Relaxed structures from a DFT study of the reaction SiF4(g) → SiF3* + F* (dissociative adsorption; SiF3 goes to the Si atom and F to the C atom) at an atom of a step's edge and the lower terrace's nearest (bare Si and bare C) on otherwise H-covered 4H-SiC(000-1) with bilayer steps

They can include metastable forms and reference structures, such as a clean host or a free molecule. Learned potentials proposed many of the starting structures, and made any amorphous part.

A slab (C80F4H70Si81), relaxed in r2SCAN+rVV10 with the first 96 atoms held:
235
Lattice="12.2996 0 0 0 21.3035 0 0 0 25" pbc="T T F"
H 0 0 6
H 3.075 0 6
H 6.15 0 6
H 9.225 0 6
H 1.537 2.663 6
H 4.612 2.663 6
H 7.687 2.663 6
H 10.762 2.663 6
H 0 5.326 6
H 3.075 5.326 6
H 6.15 5.326 6
H 9.225 5.326 6
H 1.537 7.989 6
H 4.612 7.989 6
H 7.687 7.989 6
H 10.762 7.989 6
H 0 10.652 6
H 3.075 10.652 6
H 6.15 10.652 6
H 9.225 10.652 6
H 1.537 13.315 6
H 4.612 13.315 6
H 7.687 13.315 6
H 10.762 13.315 6
H 0 15.978 6
H 3.075 15.978 6
H 6.15 15.978 6
H 9.225 15.978 6
H 1.537 18.641 6
H 4.612 18.641 6
H 7.687 18.641 6
H 10.762 18.641 6
Si 0 0 7.49
Si 3.075 0 7.49
Si 6.15 0 7.49
Si 9.225 0 7.49
Si 1.537 2.663 7.49
Si 4.612 2.663 7.49
Si 7.687 2.663 7.49
Si 10.762 2.663 7.49
Si 0 5.326 7.49
Si 3.075 5.326 7.49
Si 6.15 5.326 7.49
Si 9.225 5.326 7.49
Si 1.537 7.989 7.49
Si 4.612 7.989 7.49
Si 7.687 7.989 7.49
Si 10.762 7.989 7.49
Si 0 10.652 7.49
Si 3.075 10.652 7.49
Si 6.15 10.652 7.49
Si 9.225 10.652 7.49
Si 1.537 13.315 7.49
Si 4.612 13.315 7.49
Si 7.687 13.315 7.49
Si 10.762 13.315 7.49
Si 0 15.978 7.49
Si 3.075 15.978 7.49
Si 6.15 15.978 7.49
Si 9.225 15.978 7.49
Si 1.537 18.641 7.49
Si 4.612 18.641 7.49
Si 7.687 18.641 7.49
Si 10.762 18.641 7.49
C 0 1.775 8.117
C 3.075 1.775 8.117
C 6.15 1.775 8.117
C 9.225 1.775 8.117
C 1.537 4.438 8.117
C 4.612 4.438 8.117
C 7.687 4.438 8.117
C 10.762 4.438 8.117
C 0 7.101 8.117
C 3.075 7.101 8.117
C 6.15 7.101 8.117
C 9.225 7.101 8.117
C 1.537 9.764 8.117
C 4.612 9.764 8.117
C 7.687 9.764 8.117
C 10.762 9.764 8.117
C 0 12.427 8.117
C 3.075 12.427 8.117
C 6.15 12.427 8.117
C 9.225 12.427 8.117
C 1.537 15.09 8.117
C 4.612 15.09 8.117
C 7.687 15.09 8.117
C 10.762 15.09 8.117
C 0 17.753 8.117
C 3.075 17.753 8.117
C 6.15 17.753 8.117
C 9.225 17.753 8.117
C 1.537 20.416 8.117
C 4.612 20.416 8.117
C 7.687 20.416 8.117
C 10.762 20.416 8.117
Si 0.002 1.782 10.002
Si 3.079 1.793 10.002
Si 6.146 1.788 9.996
Si 9.223 1.782 10.003
Si 1.546 4.442 10
Si 7.68 4.437 10
Si 10.763 4.438 9.998
Si 4.613 4.502 10.039
Si 6.096 7.044 10.021
Si 0.012 7.092 9.998
Si 3.133 7.057 10.033
Si 9.222 7.09 9.993
Si 1.537 9.751 9.996
Si 4.579 9.759 9.982
Si 7.707 9.76 9.98
Si 10.767 9.756 9.996
Si -0.001 12.421 9.996
Si 3.065 12.425 9.995
Si 6.146 12.424 9.992
Si 9.229 12.424 9.995
Si 1.534 15.091 10.007
Si 4.61 15.091 10.006
Si 7.686 15.091 10.006
Si 10.762 15.091 10.007
Si 9.224 17.75 10.013
Si -0.001 17.751 10.014
Si 3.074 17.75 10.013
Si 6.149 17.75 10.013
Si 1.538 20.428 9.986
Si 4.612 20.428 9.986
Si 7.686 20.427 9.986
Si 10.762 20.426 9.986
C 1.54 0.891 10.59
C 4.612 0.89 10.589
C 7.685 0.89 10.589
C 10.762 0.89 10.59
C 0.001 3.556 10.59
C 3.078 3.559 10.593
C 6.147 3.552 10.582
C 9.224 3.556 10.592
C 1.544 6.216 10.585
C 4.624 6.225 10.643
C 7.686 6.221 10.582
C 10.764 6.217 10.582
C 3.07 8.87 10.633
C 6.148 8.888 10.607
C 9.225 8.871 10.631
C 12.298 8.871 10.632
C 1.534 11.531 10.629
C 4.607 11.533 10.627
C 7.687 11.531 10.628
C 10.76 11.53 10.63
C 3.072 14.194 10.629
C 6.148 14.192 10.628
C 9.223 14.192 10.63
C 12.297 14.193 10.629
C 0 19.537 10.568
C 3.075 19.537 10.568
C 6.149 19.536 10.568
C 9.224 19.537 10.568
C 1.536 16.865 10.664
C 4.611 16.864 10.664
C 7.686 16.864 10.664
C 10.761 16.865 10.665
H 1.54 0.888 11.691
H 4.615 0.889 11.691
H 7.682 0.888 11.691
H 10.762 0.885 11.692
H 6.161 3.53 11.678
H 0.003 3.559 11.692
H 3.066 3.568 11.693
H 9.221 3.558 11.693
H 1.547 6.181 11.685
H 7.696 6.192 11.682
H 10.765 6.193 11.681
H 0 19.587 11.662
H 3.075 19.587 11.662
H 6.149 19.587 11.662
H 9.224 19.586 11.662
Si 6.124 9.109 12.381
Si 3.048 8.842 12.499
Si 9.235 8.844 12.5
Si 12.297 8.861 12.508
Si 1.526 11.511 12.515
Si 4.592 11.539 12.505
Si 7.687 11.53 12.506
Si 10.762 11.508 12.516
Si 3.068 14.175 12.514
Si 6.146 14.175 12.513
Si 9.22 14.17 12.515
Si 12.295 14.169 12.515
Si 1.534 16.84 12.563
Si 4.609 16.84 12.563
Si 7.684 16.839 12.563
Si 10.758 16.838 12.563
H 9.226 7.452 13.043
H 12.297 7.465 13.045
H 3.042 7.468 13.068
C 1.531 9.737 13.121
C 4.596 9.719 13.129
C 7.671 9.692 13.129
C 10.753 9.729 13.122
C 3.062 12.393 13.121
C 6.143 12.387 13.116
C 9.221 12.383 13.122
C 12.292 12.393 13.118
C 1.532 15.044 13.117
C 4.608 15.043 13.116
C 7.683 15.041 13.116
C 10.757 15.041 13.117
C 3.072 17.593 13.315
C 6.147 17.592 13.315
C 9.221 17.592 13.315
C 12.295 17.591 13.316
H 3.072 18.683 13.301
H 6.148 18.682 13.301
H 9.22 18.682 13.301
H 12.293 18.682 13.302
F 6.65 4.599 13.606
F 4.101 5.037 13.661
F 5.869 7.019 13.688
Si 5.504 5.538 14.094
H 1.53 9.734 14.22
H 4.655 9.745 14.224
H 7.623 9.724 14.224
H 10.757 9.728 14.221
H 3.066 12.401 14.221
H 6.143 12.401 14.216
H 9.22 12.393 14.222
H 12.295 12.4 14.218
H 1.533 15.035 14.217
H 4.609 15.034 14.217
H 7.683 15.033 14.217
H 10.758 15.032 14.218
H 3.072 17.293 14.372
H 6.147 17.292 14.372
H 9.221 17.292 14.372
H 12.296 17.291 14.372
F 5.528 5.541 15.66

A slab (C80F4H70Si81), relaxed in r2SCAN+rVV10 with the first 96 atoms held:
235
Lattice="12.2996 0 0 0 21.3035 0 0 0 25" pbc="T T F"
H 0 0 6
H 3.075 0 6
H 6.15 0 6
H 9.225 0 6
H 1.537 2.663 6
H 4.612 2.663 6
H 7.687 2.663 6
H 10.762 2.663 6
H 0 5.326 6
H 3.075 5.326 6
H 6.15 5.326 6
H 9.225 5.326 6
H 1.537 7.989 6
H 4.612 7.989 6
H 7.687 7.989 6
H 10.762 7.989 6
H 0 10.652 6
H 3.075 10.652 6
H 6.15 10.652 6
H 9.225 10.652 6
H 1.537 13.315 6
H 4.612 13.315 6
H 7.687 13.315 6
H 10.762 13.315 6
H 0 15.978 6
H 3.075 15.978 6
H 6.15 15.978 6
H 9.225 15.978 6
H 1.537 18.641 6
H 4.612 18.641 6
H 7.687 18.641 6
H 10.762 18.641 6
Si 0 0 7.49
Si 3.075 0 7.49
Si 6.15 0 7.49
Si 9.225 0 7.49
Si 1.537 2.663 7.49
Si 4.612 2.663 7.49
Si 7.687 2.663 7.49
Si 10.762 2.663 7.49
Si 0 5.326 7.49
Si 3.075 5.326 7.49
Si 6.15 5.326 7.49
Si 9.225 5.326 7.49
Si 1.537 7.989 7.49
Si 4.612 7.989 7.49
Si 7.687 7.989 7.49
Si 10.762 7.989 7.49
Si 0 10.652 7.49
Si 3.075 10.652 7.49
Si 6.15 10.652 7.49
Si 9.225 10.652 7.49
Si 1.537 13.315 7.49
Si 4.612 13.315 7.49
Si 7.687 13.315 7.49
Si 10.762 13.315 7.49
Si 0 15.978 7.49
Si 3.075 15.978 7.49
Si 6.15 15.978 7.49
Si 9.225 15.978 7.49
Si 1.537 18.641 7.49
Si 4.612 18.641 7.49
Si 7.687 18.641 7.49
Si 10.762 18.641 7.49
C 0 1.775 8.117
C 3.075 1.775 8.117
C 6.15 1.775 8.117
C 9.225 1.775 8.117
C 1.537 4.438 8.117
C 4.612 4.438 8.117
C 7.687 4.438 8.117
C 10.762 4.438 8.117
C 0 7.101 8.117
C 3.075 7.101 8.117
C 6.15 7.101 8.117
C 9.225 7.101 8.117
C 1.537 9.764 8.117
C 4.612 9.764 8.117
C 7.687 9.764 8.117
C 10.762 9.764 8.117
C 0 12.427 8.117
C 3.075 12.427 8.117
C 6.15 12.427 8.117
C 9.225 12.427 8.117
C 1.537 15.09 8.117
C 4.612 15.09 8.117
C 7.687 15.09 8.117
C 10.762 15.09 8.117
C 0 17.753 8.117
C 3.075 17.753 8.117
C 6.15 17.753 8.117
C 9.225 17.753 8.117
C 1.537 20.416 8.117
C 4.612 20.416 8.117
C 7.687 20.416 8.117
C 10.762 20.416 8.117
Si 0.002 1.782 10.002
Si 3.079 1.794 10.003
Si 6.146 1.792 10.002
Si 9.223 1.782 10.002
Si 1.546 4.443 10
Si 7.681 4.441 10
Si 10.763 4.438 9.998
Si 4.614 4.507 10.042
Si 0.01 7.092 9.998
Si 3.127 7.063 10.029
Si 6.097 7.052 10.019
Si 9.221 7.09 9.993
Si 1.537 9.75 9.996
Si 4.579 9.757 9.98
Si 7.707 9.762 9.977
Si 10.769 9.755 9.994
Si -0.001 12.42 9.997
Si 3.065 12.422 9.995
Si 6.146 12.421 9.992
Si 9.23 12.423 9.995
Si 1.535 15.089 10.007
Si 4.61 15.089 10.006
Si 7.686 15.089 10.006
Si 10.762 15.089 10.007
Si -0.001 17.749 10.014
Si 3.074 17.749 10.014
Si 6.149 17.749 10.014
Si 9.224 17.749 10.014
Si 1.539 20.428 9.986
Si 4.612 20.429 9.986
Si 7.686 20.427 9.986
Si 10.762 20.426 9.986
C 1.54 0.892 10.59
C 4.613 0.891 10.59
C 7.685 0.891 10.59
C 10.762 0.89 10.59
C 0.001 3.556 10.59
C 3.078 3.561 10.594
C 6.149 3.56 10.595
C 9.225 3.557 10.59
C 1.542 6.217 10.584
C 4.62 6.237 10.626
C 7.684 6.225 10.579
C 10.763 6.217 10.582
C 3.068 8.871 10.633
C 6.15 8.893 10.597
C 9.225 8.872 10.627
C 12.297 8.87 10.632
C 1.534 11.529 10.629
C 4.607 11.53 10.628
C 7.688 11.53 10.628
C 10.761 11.529 10.631
C 3.072 14.191 10.63
C 6.148 14.189 10.629
C 9.223 14.19 10.63
C 12.297 14.191 10.629
C 0 19.537 10.568
C 3.075 19.536 10.568
C 6.149 19.536 10.568
C 9.224 19.536 10.568
C 1.536 16.863 10.665
C 4.611 16.862 10.665
C 7.686 16.862 10.665
C 10.761 16.863 10.665
H 1.54 0.888 11.691
H 4.612 0.889 11.692
H 7.685 0.886 11.691
H 10.762 0.885 11.692
H 0.004 3.558 11.692
H 3.068 3.569 11.696
H 6.157 3.565 11.696
H 9.225 3.558 11.691
H 1.545 6.184 11.683
H 7.676 6.196 11.677
H 10.763 6.191 11.681
H 0 19.586 11.662
H 3.075 19.586 11.662
H 6.149 19.586 11.662
H 9.224 19.586 11.662
Si 6.121 9.072 12.378
Si 3.045 8.822 12.5
Si 9.237 8.847 12.492
Si 12.297 8.855 12.508
Si 1.527 11.501 12.515
Si 4.596 11.522 12.505
Si 7.685 11.519 12.505
Si 10.763 11.503 12.517
Si 3.071 14.165 12.515
Si 6.145 14.166 12.513
Si 9.22 14.163 12.515
Si 12.296 14.163 12.515
Si 1.535 16.833 12.564
Si 4.61 16.833 12.563
Si 7.684 16.832 12.563
Si 10.758 16.831 12.564
H 9.239 7.446 13.019
H 12.292 7.458 13.041
H 3.038 7.443 13.054
C 1.531 9.728 13.121
C 4.596 9.691 13.135
C 7.67 9.676 13.125
C 10.752 9.723 13.122
C 3.066 12.38 13.122
C 6.143 12.375 13.117
C 9.219 12.374 13.123
C 12.294 12.387 13.118
C 1.534 15.036 13.117
C 4.609 15.035 13.117
C 7.683 15.034 13.117
C 10.757 15.034 13.117
C 3.072 17.585 13.316
C 6.147 17.585 13.316
C 9.221 17.585 13.316
C 12.296 17.583 13.317
H 3.073 18.676 13.302
H 6.147 18.675 13.301
H 9.219 18.675 13.301
H 12.294 18.673 13.302
F 8.521 4.966 13.91
F 6.646 6.71 14.1
H 1.529 9.725 14.22
H 4.649 9.727 14.228
H 7.625 9.705 14.221
H 10.752 9.719 14.221
H 3.068 12.39 14.222
H 6.143 12.392 14.217
H 9.219 12.386 14.223
H 12.296 12.395 14.219
H 1.534 15.027 14.218
H 4.61 15.027 14.217
H 7.683 15.026 14.218
H 10.758 15.026 14.218
H 3.073 17.286 14.373
H 6.147 17.286 14.373
H 9.222 17.286 14.373
H 12.297 17.283 14.373
Si 7.709 5.872 14.883
F 8.659 6.835 15.662
F 6.965 4.968 15.915

A slab (C80F4H70Si81), relaxed in r2SCAN+rVV10 with the first 96 atoms held:
235
Lattice="12.2996 0 0 0 21.3035 0 0 0 25" pbc="T T F"
H 0 0 6
H 3.075 0 6
H 6.15 0 6
H 9.225 0 6
H 1.537 2.663 6
H 4.612 2.663 6
H 7.687 2.663 6
H 10.762 2.663 6
H 0 5.326 6
H 3.075 5.326 6
H 6.15 5.326 6
H 9.225 5.326 6
H 1.537 7.989 6
H 4.612 7.989 6
H 7.687 7.989 6
H 10.762 7.989 6
H 0 10.652 6
H 3.075 10.652 6
H 6.15 10.652 6
H 9.225 10.652 6
H 1.537 13.315 6
H 4.612 13.315 6
H 7.687 13.315 6
H 10.762 13.315 6
H 0 15.978 6
H 3.075 15.978 6
H 6.15 15.978 6
H 9.225 15.978 6
H 1.537 18.641 6
H 4.612 18.641 6
H 7.687 18.641 6
H 10.762 18.641 6
Si 0 0 7.49
Si 3.075 0 7.49
Si 6.15 0 7.49
Si 9.225 0 7.49
Si 1.537 2.663 7.49
Si 4.612 2.663 7.49
Si 7.687 2.663 7.49
Si 10.762 2.663 7.49
Si 0 5.326 7.49
Si 3.075 5.326 7.49
Si 6.15 5.326 7.49
Si 9.225 5.326 7.49
Si 1.537 7.989 7.49
Si 4.612 7.989 7.49
Si 7.687 7.989 7.49
Si 10.762 7.989 7.49
Si 0 10.652 7.49
Si 3.075 10.652 7.49
Si 6.15 10.652 7.49
Si 9.225 10.652 7.49
Si 1.537 13.315 7.49
Si 4.612 13.315 7.49
Si 7.687 13.315 7.49
Si 10.762 13.315 7.49
Si 0 15.978 7.49
Si 3.075 15.978 7.49
Si 6.15 15.978 7.49
Si 9.225 15.978 7.49
Si 1.537 18.641 7.49
Si 4.612 18.641 7.49
Si 7.687 18.641 7.49
Si 10.762 18.641 7.49
C 0 1.775 8.117
C 3.075 1.775 8.117
C 6.15 1.775 8.117
C 9.225 1.775 8.117
C 1.537 4.438 8.117
C 4.612 4.438 8.117
C 7.687 4.438 8.117
C 10.762 4.438 8.117
C 0 7.101 8.117
C 3.075 7.101 8.117
C 6.15 7.101 8.117
C 9.225 7.101 8.117
C 1.537 9.764 8.117
C 4.612 9.764 8.117
C 7.687 9.764 8.117
C 10.762 9.764 8.117
C 0 12.427 8.117
C 3.075 12.427 8.117
C 6.15 12.427 8.117
C 9.225 12.427 8.117
C 1.537 15.09 8.117
C 4.612 15.09 8.117
C 7.687 15.09 8.117
C 10.762 15.09 8.117
C 0 17.753 8.117
C 3.075 17.753 8.117
C 6.15 17.753 8.117
C 9.225 17.753 8.117
C 1.537 20.416 8.117
C 4.612 20.416 8.117
C 7.687 20.416 8.117
C 10.762 20.416 8.117
Si 0 1.78 10.002
Si 3.075 1.781 10.002
Si 6.15 1.78 10.002
Si 9.224 1.781 10.003
Si 1.539 4.442 9.999
Si 4.613 4.442 10.019
Si 7.687 4.445 10
Si 10.762 4.441 9.999
Si 0 7.102 10
Si 3.07 7.109 10.015
Si 6.159 7.112 10.012
Si 9.227 7.103 9.997
Si 1.535 9.761 9.999
Si 4.605 9.764 9.992
Si 7.693 9.766 9.993
Si 10.762 9.76 9.999
Si 3.072 12.422 9.999
Si 6.148 12.42 9.999
Si 9.225 12.421 9.999
Si 12.298 12.421 9.999
Si 1.536 15.088 10.008
Si 4.611 15.087 10.008
Si 7.686 15.087 10.008
Si 10.761 15.088 10.008
Si -0.001 17.746 10.015
Si 3.074 17.746 10.015
Si 6.149 17.746 10.015
Si 9.224 17.746 10.015
Si 1.537 20.422 9.986
Si 4.612 20.423 9.987
Si 7.687 20.422 9.986
Si 10.762 20.423 9.986
C 4.619 6.231 10.476
C 1.538 0.889 10.59
C 4.612 0.89 10.59
C 7.687 0.889 10.59
C 10.762 0.889 10.591
C 0 3.555 10.591
C 3.072 3.554 10.596
C 6.153 3.553 10.596
C 9.224 3.556 10.593
C 1.535 6.216 10.587
C 7.693 6.221 10.583
C 10.763 6.216 10.582
C 3.071 8.88 10.633
C 6.152 8.892 10.606
C 9.224 8.873 10.63
C 12.298 8.873 10.632
C 1.535 11.533 10.631
C 4.609 11.532 10.631
C 7.687 11.532 10.632
C 10.761 11.531 10.631
C 3.073 14.193 10.629
C 6.149 14.191 10.629
C 9.224 14.192 10.63
C 12.298 14.193 10.629
C 0 19.536 10.568
C 3.075 19.536 10.568
C 6.15 19.536 10.568
C 9.224 19.536 10.568
C 1.536 16.865 10.664
C 4.612 16.864 10.664
C 7.686 16.864 10.664
C 10.761 16.864 10.665
H 1.538 0.884 11.692
H 4.611 0.888 11.692
H 7.687 0.884 11.692
H 10.762 0.884 11.692
H 6.164 3.548 11.697
H 0.001 3.559 11.692
H 3.064 3.555 11.696
H 9.223 3.562 11.694
H 1.531 6.194 11.686
H 7.695 6.207 11.682
H 10.762 6.199 11.681
H 0 19.583 11.662
H 3.075 19.583 11.662
H 6.15 19.583 11.662
H 9.224 19.583 11.662
Si 3.063 8.854 12.511
Si 6.128 8.873 12.469
Si 9.226 8.851 12.51
Si 12.295 8.863 12.512
Si 1.533 11.51 12.521
Si 4.607 11.508 12.519
Si 7.679 11.5 12.519
Si 10.759 11.509 12.521
Si 3.072 14.167 12.517
Si 6.147 14.164 12.517
Si 9.22 14.164 12.517
Si 12.297 14.167 12.517
Si 1.535 16.837 12.565
Si 4.611 16.836 12.565
Si 7.685 16.835 12.565
Si 10.759 16.835 12.565
H 3.059 7.448 13.018
H 9.237 7.449 13.03
H 12.295 7.461 13.036
C 1.531 9.731 13.122
C 4.6 9.718 13.124
C 7.676 9.7 13.122
C 10.756 9.729 13.121
C 3.071 12.39 13.118
C 6.145 12.383 13.119
C 9.218 12.383 13.119
C 12.295 12.392 13.118
C 1.535 15.043 13.115
C 4.611 15.041 13.116
C 7.684 15.04 13.116
C 10.758 15.041 13.116
C 3.073 17.593 13.315
C 6.148 17.592 13.315
C 9.222 17.592 13.315
C 12.297 17.592 13.315
H 3.075 18.683 13.302
H 6.148 18.683 13.302
H 9.221 18.682 13.302
H 12.295 18.683 13.302
F 4.281 4.916 13.537
F 6.808 5.266 13.794
H 1.531 9.733 14.221
H 4.618 9.715 14.222
H 7.664 9.705 14.221
H 10.758 9.73 14.22
H 3.072 12.399 14.219
H 6.145 12.396 14.219
H 9.22 12.394 14.22
H 12.296 12.401 14.218
H 1.535 15.033 14.216
H 4.61 15.031 14.216
H 7.684 15.03 14.217
H 10.759 15.031 14.217
H 3.073 17.292 14.371
H 6.148 17.292 14.371
H 9.222 17.292 14.371
H 12.298 17.292 14.371
Si 5.42 5.363 14.503
F 5.167 6.803 15.047
F 5.434 4.383 15.723

A slab (C80F4H70Si81), relaxed in r2SCAN+rVV10 with the first 96 atoms held:
235
Lattice="12.2996 0 0 0 21.3035 0 0 0 25" pbc="T T F"
H 0 0 6
H 3.075 0 6
H 6.15 0 6
H 9.225 0 6
H 1.537 2.663 6
H 4.612 2.663 6
H 7.687 2.663 6
H 10.762 2.663 6
H 0 5.326 6
H 3.075 5.326 6
H 6.15 5.326 6
H 9.225 5.326 6
H 1.537 7.989 6
H 4.612 7.989 6
H 7.687 7.989 6
H 10.762 7.989 6
H 0 10.652 6
H 3.075 10.652 6
H 6.15 10.652 6
H 9.225 10.652 6
H 1.537 13.315 6
H 4.612 13.315 6
H 7.687 13.315 6
H 10.762 13.315 6
H 0 15.978 6
H 3.075 15.978 6
H 6.15 15.978 6
H 9.225 15.978 6
H 1.537 18.641 6
H 4.612 18.641 6
H 7.687 18.641 6
H 10.762 18.641 6
Si 0 0 7.49
Si 3.075 0 7.49
Si 6.15 0 7.49
Si 9.225 0 7.49
Si 1.537 2.663 7.49
Si 4.612 2.663 7.49
Si 7.687 2.663 7.49
Si 10.762 2.663 7.49
Si 0 5.326 7.49
Si 3.075 5.326 7.49
Si 6.15 5.326 7.49
Si 9.225 5.326 7.49
Si 1.537 7.989 7.49
Si 4.612 7.989 7.49
Si 7.687 7.989 7.49
Si 10.762 7.989 7.49
Si 0 10.652 7.49
Si 3.075 10.652 7.49
Si 6.15 10.652 7.49
Si 9.225 10.652 7.49
Si 1.537 13.315 7.49
Si 4.612 13.315 7.49
Si 7.687 13.315 7.49
Si 10.762 13.315 7.49
Si 0 15.978 7.49
Si 3.075 15.978 7.49
Si 6.15 15.978 7.49
Si 9.225 15.978 7.49
Si 1.537 18.641 7.49
Si 4.612 18.641 7.49
Si 7.687 18.641 7.49
Si 10.762 18.641 7.49
C 0 1.775 8.117
C 3.075 1.775 8.117
C 6.15 1.775 8.117
C 9.225 1.775 8.117
C 1.537 4.438 8.117
C 4.612 4.438 8.117
C 7.687 4.438 8.117
C 10.762 4.438 8.117
C 0 7.101 8.117
C 3.075 7.101 8.117
C 6.15 7.101 8.117
C 9.225 7.101 8.117
C 1.537 9.764 8.117
C 4.612 9.764 8.117
C 7.687 9.764 8.117
C 10.762 9.764 8.117
C 0 12.427 8.117
C 3.075 12.427 8.117
C 6.15 12.427 8.117
C 9.225 12.427 8.117
C 1.537 15.09 8.117
C 4.612 15.09 8.117
C 7.687 15.09 8.117
C 10.762 15.09 8.117
C 0 17.753 8.117
C 3.075 17.753 8.117
C 6.15 17.753 8.117
C 9.225 17.753 8.117
C 1.537 20.416 8.117
C 4.612 20.416 8.117
C 7.687 20.416 8.117
C 10.762 20.416 8.117
Si 0.001 1.778 10.003
Si 3.075 1.764 9.986
Si 6.151 1.768 9.989
Si 9.226 1.777 10.003
Si 1.537 4.434 9.995
Si 4.612 4.418 10.015
Si 7.691 4.431 9.989
Si 10.763 4.44 10
Si 3.07 7.1 10.034
Si 6.145 7.091 10.047
Si 9.224 7.102 9.999
Si 12.296 7.105 9.997
Si 1.531 9.771 9.99
Si 4.611 9.773 9.986
Si 7.695 9.768 9.992
Si 10.763 9.764 10
Si -0.001 12.43 9.997
Si 3.075 12.428 9.998
Si 6.151 12.429 9.997
Si 9.228 12.43 9.997
Si 1.538 15.093 10.008
Si 4.613 15.093 10.008
Si 7.688 15.093 10.008
Si 10.763 15.095 10.007
Si 0.001 17.749 10.013
Si 3.075 17.748 10.014
Si 6.15 17.748 10.013
Si 9.225 17.749 10.013
Si 1.537 20.421 9.986
Si 4.613 20.42 9.986
Si 7.688 20.422 9.986
Si 10.763 20.423 9.986
C 1.538 0.885 10.588
C 4.613 0.885 10.585
C 7.688 0.886 10.589
C 10.763 0.888 10.591
C 3.07 3.526 10.559
C 6.16 3.533 10.558
C 0.001 3.553 10.592
C 9.227 3.552 10.59
C 1.527 6.212 10.577
C 7.694 6.202 10.578
C 10.761 6.217 10.583
C 0.001 8.878 10.63
C 3.074 8.894 10.601
C 6.15 8.888 10.622
C 9.224 8.877 10.632
C 1.536 11.542 10.627
C 4.614 11.537 10.63
C 7.69 11.542 10.626
C 10.763 11.539 10.628
C 0 14.202 10.627
C 3.076 14.198 10.629
C 6.151 14.199 10.629
C 9.226 14.201 10.627
C 0 19.537 10.567
C 3.075 19.536 10.567
C 6.151 19.536 10.567
C 9.226 19.538 10.567
C 1.538 16.869 10.663
C 4.613 16.869 10.663
C 7.688 16.869 10.663
C 10.763 16.872 10.662
C 4.598 6.204 10.794
H 1.547 0.885 11.689
H 4.612 0.888 11.687
H 7.68 0.885 11.69
H 10.763 0.883 11.692
H 3.044 3.475 11.65
H 6.188 3.499 11.65
H 0.007 3.56 11.693
H 9.218 3.559 11.691
H 1.499 6.182 11.673
H 7.719 6.163 11.673
H 10.762 6.204 11.683
H 0 19.585 11.661
H 3.075 19.585 11.66
H 6.151 19.585 11.661
H 9.225 19.585 11.66
Si 0.001 8.889 12.513
Si 3.035 8.908 12.466
Si 6.199 8.944 12.474
Si 9.233 8.888 12.515
Si 1.531 11.545 12.516
Si 4.615 11.509 12.52
Si 10.766 11.536 12.519
Si 7.701 11.552 12.514
Si -0.001 14.193 12.515
Si 3.08 14.18 12.517
Si 6.148 14.182 12.517
Si 9.229 14.194 12.515
Si 1.541 16.851 12.564
Si 4.614 16.851 12.564
Si 7.687 16.852 12.564
Si 10.763 16.861 12.563
Si 4.491 5.83 12.655
F 3.138 5.031 12.943
H 2.805 7.504 12.865
F 6.465 7.421 12.967
H 0.013 7.493 13.049
F 5.644 4.816 13.069
H 9.238 7.496 13.052
C 4.62 9.687 13.109
C 1.528 9.782 13.111
C 7.704 9.788 13.114
C 10.766 9.76 13.119
C 3.082 12.399 13.117
C 6.149 12.402 13.116
C 9.234 12.425 13.115
C 12.298 12.424 13.115
C 1.542 15.057 13.115
C 4.614 15.059 13.116
C 7.687 15.059 13.115
C 10.764 15.071 13.113
C 0.004 17.613 13.311
C 3.077 17.609 13.312
C 6.15 17.61 13.312
C 9.224 17.614 13.311
H 0.013 18.703 13.302
H 3.078 18.699 13.299
H 6.148 18.7 13.3
H 9.216 18.704 13.301
F 4.466 6.739 13.968
H 4.615 9.687 14.208
H 1.552 9.762 14.21
H 7.675 9.78 14.212
H 10.767 9.756 14.218
H 0 12.426 14.215
H 3.075 12.406 14.217
H 6.156 12.41 14.216
H 9.229 12.426 14.215
H 1.539 15.046 14.216
H 4.614 15.046 14.217
H 7.689 15.047 14.216
H 10.764 15.056 14.214
H 0.001 17.311 14.368
H 3.077 17.309 14.369
H 6.15 17.311 14.369
H 9.226 17.313 14.368
